Task: estimate the AMSET in r²SCAN result for Th3P4-type Ti3N4 (temperature: 300, carriers: electrons, doping: 19).
Answer: n-type carrier mobility at 300 K computed with AMSET 413 cm² V⁻¹ s⁻¹, AMSET-predicted Seebeck coefficient α at 300 K for 10¹⁹ cm⁻³ electron doping -201 μV/K and n-type PF_max at 300 K calculated with AMSET 27.6 μW/(cm K²)

Task: estimate the DFT-r2SCAN result for β1-NiZn (space group P4/mmm) (spin-orbit: if heavy).
Answer: phonon contribution to the resistivity at T = 300 K along the best-conducting axis 2.51 μΩ cm, resistivity anisotropy ρ_max/ρ_min 1.97, r2SCAN Ziman electron-phonon resistivity at 77 K, SOC-corrected where applicable 0.58 μΩ cm, relative increase in electron-phonon resistivity with temperature at 300 K in r²SCAN (spin-orbit correction included, if any) 0.362 % per K, Drude relaxation time at 300 K (r2SCAN, with any spin-orbit correction) 31.4 fs and r²SCAN intraband plasma frequency with spin-orbit coupling correction, if any 6.47 eV

Q: What does DFT-HSE06 give for Zn2P2O7 (space group P-1)?
A: The enthalpy of formation is -2.11 eV atom⁻¹.
Experiment gives Zn2P2O7 (C2/c) a formation enthalpy of -600 kcal/mol (single crystal, 298.15 K).

Task: estimate the DFT-r2SCAN result for MgTaVCoIr2Sb3 (space group Cm).
Answer: magnetization M 0.00 Bohr magnetons per atom